First-principles data

(111) surface of silicon with one H atop every top-layer Si atom, etch step (*Si)3SiH + HBr(g) → (*Si)3SiBr + H2(g) (HBr replacing H), 1.15 nm^2 surface supercell
functional: r2SCAN+rVV10
r(Si-Br) at the TS, bond formed: 2.88 Å
H-H distance at the transition state (a bond that the reaction forms): 0.87 Å
interatomic Br-H distance in the activated complex (bond cleaved by the reaction): 1.90 Å
interatomic Si-H distance in the activated complex (bond cleaved by the reaction): 1.77 Å
lower bound on the imaginary-mode wavenumber of the transition state: 653 cm^-1